Calculated properties

Zn3CoF8 in C2/m by LDA (remark: doubtful: the gap is so narrow that the bands may be crossed or inverted) => calculated band gap 0.04 eV